Simulation summary

* tetragonal SrMg2N2 (space group P4mm), -0.5% [100] uniaxial strain: PBEsol lowest optical-branch frequency at the BZ center (negative for an imaginary mode) 58.79 cm⁻¹, direction-averaged optical dielectric constant 5.702, orientationally averaged refractive index in the long-wavelength limit 2.388